## orthorhombic In7AlP8 (indium aluminum phosphide) [Fmm2, no. 42], neutral In vacancy (V_In) (site 2 of 3), pure-element reservoirs, 32-atom supercell
r²SCAN results
remark: doubtful
defect formation energy: 4.80 eV

## tetragonal Mg-Ir-In compound MgIr2In [P4/mmm, no. 123], neutral Ir on the In site (Ir_In), pure-element reservoirs, 32-atom supercell
SevenNet-l3i5 (machine-learned potential) results
defect formation energy: 0.81 eV

## Mg2Ge3O8 [P63mc], neutral Mg vacancy (6-fold site), 26-atom cell, from the pure elements
revTPSS results
remark: doubtful: it includes the strain energy of another functional's geometry
defect formation energy: 9.50 eV

## tetragonal NbWMo2Si8 (niobium tungsten molybdenum silicide) [I4/mmm, no. 139], neutral Nb on the Mo site (Nb_Mo), pure-element reservoirs, 24-atom supercell
PET-OMat-S (machine-learned potential) results
defect formation energy: 0.22 eV

## monoclinic Ca-Cu-In compound CaCu4In8 [C2/m, no. 12], neutral In vacancy (V_In) (site 4 of 4), pure-element reservoirs, 26-atom supercell
BEEF-vdW results
remark: doubtful: it includes the strain energy of another functional's geometry
defect formation energy: -0.70 eV

## Sr2BiF2 [I4/mmm], neutral Sr vacancy, 25-atom cell, from the pure elements
OFR2 results
remark: doubtful: it includes the strain energy of another functional's geometry
defect formation energy: 4.10 eV

## monoclinic Sr-Ag-Zn compound SrAg6Zn6 [C2/m, no. 12], neutral Zn vacancy (V_Zn) (site 1 of 3), pure-element reservoirs, 26-atom supercell
r²SCAN+SOC results
defect formation energy: 0.83 eV

## C14 Be2W, neutral Be vacancy (V_Be) (site 1 of 2), 36-atom supercell, W-rich conditions
PET-OMat-S (machine-learned potential) results
defect formation energy: 2.06 eV

## tetragonal Y-In-Sn compound Y8InSn5 [I-4, no. 82], neutral Y vacancy (V_Y) (site 1 of 2), pure-element reservoirs, 28-atom supercell
PBEsol results
defect formation energy: 2.78 eV

## barite (barium sulfate), neutral O vacancy (V_O) (site 2 of 3), pure-element reservoirs, 48-atom supercell
r²SCAN results
defect formation energy: 3.05 eV

## monoclinic La-Ru-Sn compound La3Ru2Sn7 [P2/m, no. 10], neutral La self-interstitial (La_i), pure-element reservoirs, 24-atom supercell
HSE06 results
remark: doubtful: it includes the strain energy of another functional's geometry
defect formation energy: 3.13 eV

## SSb4Te5, neutral S on the Sb site (S_Sb) (site 3 of 4) in a sheet, pure-element reservoirs, 20-atom supercell
PET-OMat-S (machine-learned potential) results
defect formation energy: 1.09 eV

## hexagonal AsGeLa2Ni2 [P-6m2, no. 187], neutral Ge self-interstitial (Ge_i), pure-element reservoirs, 24-atom supercell
PBEsol results
remark: doubtful: a reported test of magnetic order or of stability may not show what is said of it
defect formation energy: 0.32 eV

## orthorhombic AlGa3P3Sb [Amm2, no. 38], neutral Ga on the Al site (Ga_Al), pure-element reservoirs, 32-atom supercell
SevenNet-l3i5 (machine-learned potential) results
defect formation energy: 0.18 eV

## Cu5Ge [C2/m], neutral Ge-on-Cu antisite (site 2 of 3), 36-atom cell, Cu-rich
PET-OMat-S (machine-learned potential) results
defect formation energy: 0.38 eV

## tetragonal Hf2VAuC (hafnium vanadium gold carbide) [P4/mmm, no. 123], neutral Au on the vanadium site (Au_V), pure-element reservoirs, 30-atom supercell
PBEsol results
remark: doubtful
defect formation energy: 1.31 eV